Computed values

According to DFT (LDA), an ultrathin sheet of Sn3CuO4 (space group I4mm) (layer number N = 1) has a DOS near EF (about ±0.2 eV) of 0.253 states/eV per atom and a largest local magnetic moment (spin contribution) of 0.000 Bohr magnetons.
At the MEAM (force field) level, NiCoFe2 (space group I4/mmm) (remark: doubtful: it relaxed to a cell whose proportions differ from the given one's by over 8%) shows a Hill shear modulus of 53.93 GPa, a Hill-averaged Young's modulus of 148.4 GPa, a C11 of 214.8 GPa, a C12 of 193.4 GPa, a C13 of 180.2 GPa and a C33 of 254.4 GPa.